triclinic PbBi$_4$Mg$_2$Ti$_3$O$_{15}$ (space group P1); r2SCAN with the gap of HSE06, with independent particles; maximum principal index of refraction at λ = 450 nm: 2.42
rhombohedral bismuth chloride (BiCl$_3$) (space group R-3c); r2SCAN with the gap of HSE06, with independent particles; maximum principal index of refraction at λ = 450 nm: 2.44
monoclinic bismuth niobate (BiNbO$_4$) (space group C2/c); r2SCAN with the gap of HSE06, with independent particles; maximum principal index of refraction at λ = 450 nm: 2.73